Calculated properties

| compound | symmetry | system | theory | computed band-gap energy [eV] | experimental value |
|---|---|---|---|---|---|
| La2Ba2S3OCl2 | Pm | - | r²SCAN | 2.68 | - |
| ZnSnO3 | #38 | on the lattice of ZnGeO3 | HSE | 2.23 | ZnSnO3 (phase not stated): band gap = 3.5 eV (1e+20 carriers per cm³) |
| RbKS | #216 | - | HSE | 3.09 | - |
| Cd5HgSe4Te2 | #156 | - | HSE | 0.55 | - |